{"compound": "amorphous HfO₂ with 6.7×10¹⁴ OH/cm²", "system": "reaction C3H4F3S* → C3H3F3 + S* + H* at a full inhibitor layer of CF3C2H4SH (bound by CF3C2H4SH + OH* → C3H4SF3* + H2O; 3.3 per nm²), 1.19 nm² cell", "method": "r²SCAN+rVV10", "remark": "this method missed its lab check on layers' densities and losses; one patch of a glass that a learned potential made", "Ea [eV]": 1.87, "reaction energy to the adsorbed products [eV]": 1.34, "reaction energy including product desorption [eV]": 2.02, "energy of desorption of the volatile product [eV]": 0.68}